{"compound": "Ga4Ti2Zr", "space_group": "I4/mmm", "system": "r2SCAN structure", "method": "r²SCAN", "resistivity–mean free path product for transport along a, constant-λ approximation [×10⁻¹⁶ Ω m²]": 18.3, "(ρ₀λ)_c, constant mean free path [×10⁻¹⁶ Ω m²]": 8.76, "resistivity × mean free path (constant MFP, based on direction-averaged conductivity) [×10⁻¹⁶ Ω m²]": 13.4}